r²SCAN run on Ge:C (Fd-3m, [C] = 8.1×10²⁰ cm⁻³, 1.85% of Ge sites), periodic array of neutral dopants, at the undoped r2SCAN lattice, no spin-orbit coupling, conduction band edge taken at L (remark: not checked against measurements; the doped cell is a semimetal) finished: Ec(Γ) − E_CBM in the undoped host = -0.061 eV, energy of the Δ valley (0.81 of the way from Γ to X) above the conduction band minimum in the undoped host = 0.346 eV, dopant-induced change in the offset from the band edge of the conduction valley at 0.81 of the Γ–X line = 0.171 eV
HSE run on a Si dangling bond (backed by three O) near the interface of SiO2 on Si(001) (model 2), 2.6 Å into the amorphous SiO2 from interface 1, total charge 0, reaction: Si• + H2 → Si-H + H (remark: one path at one site in one model; the products have a lower arrangement; this method missed its lab check) finished: EFS relative to neutral DB + H2(g) = 0.46 eV
PBE0-D3(BJ)/SMD//B3LYP-D4 run on Si–N bond cleavage in the silicon oxynitride cluster model Si(OSiH3)3-NHSiH3 by HF together with H3O⁺ in aqueous solution, 3 further explicit waters, etchant at 1 mol/L, its parts already together, associative path (remark: this method missed its lab check; ωB97M-V's Si-N barriers are far below those from measured etch rates) finished: free energy of activation ΔG_act (25 °C, max. rise from reactants or any prior minimum) = 42.7 kJ/mol, log10 of the per-bond transition state theory rate in s⁻¹ at 25 °C with 1 M preformed etchant complex = 5.3
r²SCAN run on interstitial N at the coincidence interface of RuAl(110) with N-terminated TiN(111), one solute atom per 1.64 nm², matched at 13:21 surface cells, rotated by 11.3°, TiN strained by 1.7% and -1.2% (remark: this method missed its lab check; an idealized interface, with no sites tried inside the TiN; the host has moments that may be an artifact) finished: change in ideal work of separation per segregant atom, Rice-Wang thermodynamic model, segregant on the TiN fracture surface (negative if embrittling) = 0.37 eV, change in ideal work of separation per unit area on solute segregation, solute remaining on the TiN surface = 0.04 J/m²
PBE0-D3(BJ)//ωB97X-D3(BJ) run on the reactant complex of the gas-phase reaction MoOCl4 + HOSiH2OSiH2OH → MoO(OSiH2OSiH2OH)Cl3 + HCl, singlet; second reactant: a molecular model of a pair of neighbouring silanols; surface modeled: silica (remark: not checked against measurements) finished: relative enthalpy ΔH at 298 K (isolated reactants taken as zero) = -64.4 kJ/mol
r²SCAN-D4//ωB97X-D3(BJ) run on reaction SeOCl2(g) + e⁻ → SeOCl⁺(g) + Cl(g) + 2e⁻ (remark: not checked against measurements) finished: thermochemical reaction threshold ΔE(0 K) = 11.84 eV
r²SCAN+rVV10 run on isolated Rh adatom on Rh(111) with 0.25 ML of Au substituted into the surface layer (remark: this method missed its lab check on metal adatoms; functionals disagree on its spin; the slab's magnetism may be an artefact; the added element's arrangement is assumed) finished: ΔE_ads from the free atom (negative = exothermic) = -4.132 eV
r²SCAN run on non-crystalline In–Ga–Zn oxide with [In]:[Ga]:[Zn] = 1:1:4, Zn atom (bonded to 4 O; 3.75 Å from the defect) at an O vacancy (charge +2; the missing O was bonded to 1 In and 3 Zn; nearest metals In at 1.6 Å, Zn at 2.5 Å, Zn at 2.5 Å, Zn at 2.7 Å and Ga at 3.0 Å) (remark: such values missed their lab check; a learned potential made the glass) finished: ⁶⁷Zn NQCC (C_Q) = 14.8 MHz, EFG asymmetry parameter η = 0.38
PBE0-D3(BJ) run on gas-phase reaction Al(CH3)Cl2 → AlCl2 + CH3 (remark: not checked against measurements) finished: enthalpy of reaction at 298 K = 336.8 kJ/mol, entropy change of the reaction at 298 K and 1 bar = 153 J/(mol K)
DD-PBE0 run on two H at a single O vacancy site in InGaZnO4 in the amorphous phase (remark: a learned potential made the glass; not checked against measurements) finished: standard deviation over sites of the reaction energy per H for filling the vacancy from H2 gas, charge state 0 empty and 0 filled, Fermi level at the CBM = 0.18 eV, standard deviation over sites of the reaction energy per H for filling the vacancy from H2 gas, charge state +2 empty and 0 filled, Fermi level at the CBM = 0.23 eV
r²SCAN+rVV10 run on Ce-substituted Hf0.5Zr0.5O2 with the tetragonal P42/nmc structure and an Ce cation fraction of 6.25%, clamped to the polar phase's (001) plane at -1% biaxial strain, in its own lowest orientation, one quasi-random Hf15Zr15Ce2O64 cell finished: O effective coordination number = 3.3, average bond length of O = 2.152 angstrom
r²SCAN+rVV10 run on a single Cu adatom on two layers of pseudomorphic W on Ta(110) (remark: the added element's arrangement is assumed) finished: nearest W neighbor distance in the transition-state geometry of the most favorable hop = 2.48 angstrom, vertical distance above the clean surface's outermost atom at the saddle of the minimum-barrier hop = 1.94 angstrom, net atomic charge from Bader analysis at the saddle of the easiest hop = -0.23 e, absolute value of the Hirshfeld-projected spin moment on the adatom, easiest-hop TS = 0.00 μB
DD-RSH-CAM run on orthorhombic Sb2Se3 (space group Pnma), Y on Sb's site, on the 4c site with 6 Se neighbours at a mean 2.95 Å finished: r_min(Y–Se), charge state q = +2 = 2.85 angstrom, yttrium displacement from the lattice site in the +2 charge state = 0.71 angstrom, r_min(Y–Se), charge state q = 0 = 2.87 angstrom, yttrium displacement from the lattice site in the 0 charge state = 0.39 angstrom, r_min(Y–Se), charge state q = -2 = 2.83 angstrom, yttrium displacement from the lattice site in the -2 charge state = 0.40 angstrom
transition-state theory on rev-vdW-DF2//r²SCAN+rVV10 run on Ru(0001) (clean surface), methoxo(methyl)bis(methylcyclopentadienyl)hafnium adsorbed on a full inhibitor layer of butylphosphonic acid (bound by BuPO3H2 → PC4H10O3* + ½ H2; 5.7 per nm²), 1.57 nm² cell, gas at 10 Pa (remark: not checked against measurements; the reference layer relaxed to a lower form; with estimated vibrations) finished: log10 θeq of the intact molecule at 250 °C, neglecting reactions = -10.1
r²SCAN run on 4H-SiC (space group P6_3mc, hexagonal), interstitial Ar (Ar_{i}) diffusion, path: the lowest for long-range travel within one plane, charge 0 (remark: not checked against measurements) finished: migration barrier at a hydrostatic volumetric strain of -1.5% = 2.317 eV, migration barrier at a hydrostatic volumetric strain of +1.5% = 2.212 eV, activation energy for migration under -2% biaxial strain in the (001) plane = 2.576 eV, minimum hopping barrier among orientations at ε = -1% under uniaxial stress σ ∥ [100] = 2.293 eV
r²SCAN+rVV10 run on calcium-doped Hf0.5Zr0.5O2 in the polar Pca2_1 phase, Ca on 6.25% of cation sites with compensating V_O on 3.12% of O sites, stress-free, one quasi-random Hf15Zr15Ca2O62 cell, uniform polarization reversal through the tetragonal structure (remark: not checked against measurements; the tetragonal structure is distorted) finished: ferroelectric switching barrier = 46.2 meV per formula unit, ΔE between final and initial polarization states, E_final − E_initial, with dopants kept on their original sites = 40.1 meV per formula unit, spontaneous polarisation along c, taken as half the switched charge = 43.4 μC/cm²
BEEF-vdW on rescaled rev-vdW-DF2 geometries run on inward C diffusion at stepped Mo(321), 1.8 C atoms/nm², from its most stable site up to 2.15 Å deep to that 2.15 to 4.3 Å deep finished: overall activation energy (no ZPE) = 1.91 eV
HSE06 on r²SCAN geometries run on amorphous Ga2O3 (a-Ga2O3), O atom (bonded to 3 Ga; 3.89 Å from the defect) at an O vacancy (charge +2; the missing O was bonded to 2 Ga; nearest metals Ga at 2.4 Å, Ga at 2.7 Å, Ga at 3.0 Å, Ga at 3.3 Å and Ga at 3.5 Å) (remark: such values missed their lab check; a learned potential made the glass) finished: ¹⁷O quadrupole coupling constant (C_Q) = 5.32 MHz
rev-vdW-DF2//r²SCAN+rVV10 run on amorphous Si3N4 with surface densities of 4.3 NH2 and 4.3 NH per nm², reaction N-H* + HfCpCl3 → N-Hf(C5H5)Cl2* + HCl (HfCpCl3 = trichloro(cyclopentadienyl)hafnium) at a full inhibitor layer of acetic acid (bound by AcOH + NH2* → C2H3O2* + NH3; 4.3 per nm²), 1.16 nm² cell (remark: not checked against measurements; its edge-sharing tetrahedra may be unusually reactive; one patch of a glass that a learned potential made; the slab has a lower form) finished: ETS relative to the separated reactants = 1.00 eV, activation energy from the adsorbed state = 1.71 eV, change in transition-state energy on inhibition, inhibited minus uninhibited, most favourable site on each surface = 1.49 eV, energy of the separated products relative to the separated reactants = 0.59 eV
r²SCAN+rVV10 run on α-AlF3(01-12) with an added AlF3 monomer, reaction AlH* + F* + H2(g) → AlH2* + HF(g) at the added Al atom (originally bonded to 5 F), 1.92 nm² cell (remark: not checked against measurements; a state may be metastable) finished: ligand-uptake reaction energy = 2.33 eV
rev-vdW-DF2 on r²SCAN+rVV10 geometries run on organosilicate glass (SiCOH) with one methyl group to each Si (modelled as Si22C22O33H66), reaction Si-O + NH3 → Si-NH2 + H-O of one molecule with one Si-O bond, at the bond with the lowest transition state found (remark: barely checked against measurements; the glass is a bond-switching model; probably about 0.2 eV too low, to judge by coupled cluster on molecules) finished: energy barrier relative to the most stable pre-reaction complex at the bond = 1.01 eV
dielectric-dependent range-separated hybrid r²SCAN run on freestanding 1T-ZrS2 monolayer with one Ni adatom finished: maximum stable charge state = 2 e, smallest stable q (signed) = -1 e
HSE run on Cl on O's site in a stack of amorphous HfO2 and amorphous SiO2 between TiN(001) electrodes with 1.7 more O per nm², 2.4 Å from the electrode's outer plane at interface 1 (with the amorphous HfO2), at a site bonded to 2 Hf + 1 Ti, 8.6×10¹³ per cm² (remark: one site in one model) finished: Bader electron transfer from the defect to the electrode = 0.52, Q_Bader(Cl) = -0.70 e
CCSD(T)//PBE0-D3(BJ) run on the gas-phase reaction Ti(OH)3 → Ti(OH)2 + OH (remark: not checked against measurements) finished: enthalpy of bond dissociation at 298 K = 503.2 kJ/mol